Q: What does B3LYP-D4/C-PCM with 12 explicit outer waters give for Ir(H2O)6³⁺ (aq) (singlet with an octahedral ligand arrangement)?
A: The mean bond length from Ir to water is 2.066 Å, the mean number of hydrogen bonds donated to the outer waters is 12 and the mean number of hydrogen bonds accepted from the outer waters is 2.7.